Calculated properties

Task: estimate the hybrid DFT (HSE06) result for a Ge dangling bond back-bonded to three Ge atoms near the GeO2/Ge(001) interface (1.5 Å into the Ge from interface 2, total charge -1, reaction: Ge-H → bare Ge + H in a nearby bond) (remark: one path at one site in one model; the bonds that change differ from those named; the products have a lower arrangement; not checked against measurements).
Answer: energy of the final state relative to the neutral passivated site alone and an electron at the conduction edge of Ge 1.41 eV